First-principles data

When ordered MoS0.5SeTe0.5 (P3m1, trigonal) (-0.75% [0001] uniaxial strain) is calculated with GW (G0W0 from PBE), the calculated band gap is 0.81 eV.
When Sr2RuSnO6 (I4/m, tetragonal) (under biaxial strain of +1.6% in the (001) plane, other dimensions fixed) is calculated with DFT-PBEsol, the calculated band gap is 0.00 eV.
When TaNbO4 (Cmmm) is calculated with DFT-HSE06, the calculated band gap is 0.00 eV.
When YAlO3 (R32, rhombohedral) is calculated with GW (G0W0 from PBEsol), the calculated band gap is 6.18 eV.